{"compound": "monoclinic hafnium oxide", "system": "La_{Hf}–Va_{O} pair, 3-coordinate O site, mean O–Hf bond length 2.08 Å, spin-only moments 1 μB (charge +2) and 0 μB (charge +1)", "method": "HISS", "remark": "such values missed their lab check", "vertical emission energy for radiative capture of an electron by the defect in charge state +2 [eV]": 4.38}